Simulation summary

compound & case & method & remark & base-10 logarithm of the binding constant K at 25 °C \\
\hline
reaction [Mn(H2O)6]²⁺ + C6H5N3 ⇌ [Mn(C6H5N3)(H2O)5]²⁺ + H2O in aqueous solution & ligand, in any protonation state: benzotriazole & ωB97M-V/C-PCM//B3LYP-D4 with no outer waters & the same calculation in ωB97M-V/SMD missed its lab check & -0.1 \\